1. HfZrTi2Ge4Si4 (#5): r²SCAN mean bond length at the Hf site for 10-fold coordination 2.795 angstrom, mean bond length at the Zr site for 10-fold coordination 2.809 angstrom